DFT results

Formula  Space group  System  Functional  Formation energy [eV per atom]  expt.
PbCdSnS$_{3}$  P3m1  -  DFT (PBEsol)  -0.51  -
Zr3Cu2AuAl3  P-62m  -  r2SCAN meta-GGA  -0.54  -
PtFe2Ni  R-3m  -  MACE-MPA-0 (machine-learned potential)  -0.01  -
TaVPt6  Cmmm  -  PET-OMat-S (machine-learned potential)  -0.59  -
CaCdF$_{4}$  Pmmn  2 + 2 superlattice  r2SCAN meta-GGA  -3.37  -
ordered PbS$_{0.4}$Se$_{0.6}$  R3m  -  TM  -0.33  -
Na$_{4}$GaICl$_{4}$  C2/m  -  r²SCAN+rVV10  -1.74  -
CoGaAl2  Cmcm  -  DFT (PBEsol)  -0.32  -
GaB$_{2}$P$_{3}$  P3m1  -  HSE06 hybrid DFT  -0.24  -
Ga2C  P63/mmc  -  PET-MAD-S 1.6 (machine-learned potential)  0.42  -
InGa5Sb6  P31m  -  r2SCAN meta-GGA  -0.22  -
MgPb2SnSeS3  Pm  -  MACE-MPA-0 (machine-learned potential)  -0.67  -
Nd3BaN  Pm-3m  -  r2SCAN meta-GGA  -0.42  -
ZrVMo  P3m1  -  PET-OMAD-S (machine-learned potential)  0.07  -
Zr2InS  R3m  -  r2SCAN meta-GGA  -1.05  -
Hf$_{2}$TaC$_{3}$  I4/mmm  -  PET-OMAD-S (machine-learned potential)  -0.94  -
Al2O3  R3m  -  MACE-MPA-0 (machine-learned potential)  -3.08  Al2O3 (corundum (α), R-3c): formation enthalpy -399.09 kcal/mol (298 K)
NaLiTiTeO$_{6}$  R3  -  r²SCAN+D3(BJ)-ATM  -2.18  -
MgLaPd$_{2}$Al  I$\bar{4}$m2  -  DFT (PBEsol)  -0.71  -
SrCa$_{3}$Te$_{3}$S  Amm2  -  r²SCAN+D3(BJ)-ATM  -2.07  -
In$_{7}$As$_{3}$Sb$_{4}$  R3m  -  r2SCAN meta-GGA  -0.28  -
Hf$_{2}$MoPd  Fm$\bar{3}$m  -  DFT-LDA  -0.46  -
HfS  F-43m  -  DFT-LDA  -0.91  -
SrGa$_{2}$P$_{2}$  R$\bar{3}$m  -  HSE06 hybrid DFT  -0.75  -